DFT results

We ran DD-RSH-CAM on a molybdenum-on-tantalum substitution (Mo_Ta) in M'-YTaO4 (1-in-4 replacement) and found that its computed E_gap (HOMO-LUMO) is 3.617 eV and its total spin magnetic moment of the cell is 1 μB.
When a gold-on-palladium substitution (Au_Pd) in a sheet of PdGeS3 (1-in-4 replacement) is calculated with r2SCAN meta-GGA, the computed E_gap (HOMO-LUMO) is 0.000 eV.
We ran DFT (PBEsol) on a phosphorus-on-oxygen substitution (P_O) (site 4 of 4) in monoclinic Zn3Ta2O8 in C2/c (1-in-16 replacement) and found that its computed E_gap (HOMO-LUMO) is 0.639 eV.
We ran HSE12s on a neutral Ga vacancy (site 3 of 4) in Ga4Al3AsSb6 in P1 (42-atom cell) (remark: doubtful: a hybrid seldom loses a moment, so this one has probably kept a false state from its start) and found that its computed E_gap (HOMO-LUMO) is 0.000 eV, its total spin magnetic moment of the cell is 0.000 μB and its maximum site-projected spin moment is 0.007 μB.
When a germanium-on-gallium substitution (Ge_Ga) in trigonal In5GaTeSe5 in P3m1 (1-in-4 replacement) is calculated with r2SCAN+rVV10 (remark: doubtful: the moment doesn't fit the electron count, so bands are partly filled on this k-mesh), the computed E_gap (HOMO-LUMO) is 0.000 eV.
When an arsenic-on-selenium substitution (As_Se) in a sheet of Sn3S4Se2 (with 25% arsenic) is calculated with HSE06 hybrid DFT, the computed E_gap (HOMO-LUMO) is 0.000 eV.
We ran BEEF-vdW on an iodine-on-bromine substitution (I_Br) (site 2 of 2) in monoclinic Pb4AsSbBr2 in P2/m (1-in-8 replacement) and found that its computed E_gap (HOMO-LUMO) is 0.000 eV.
When the neutral chlorine vacancy (V_Cl) in tetragonal RbCl2F in P4/mmm (32-atom host supercell) is calculated with DFT (PBEsol), the computed E_gap (HOMO-LUMO) is 0.794 eV.